DFT results

Formula & Space group & System & Theory & Inserted F per f.u. \\
\hline
SrCaSb & I4/mmm & element: F & the filling of voids (a learned potential's choice of filling) & 1 \\
Ruddlesden-Popper Sr3Fe2O6 & I4/mmm & element: F & the filling of voids (a learned potential's choice of filling) & 1 \\
CrB-type SrGe & Cmcm & element: F & the filling of voids (a learned potential's choice of filling) & 1 \\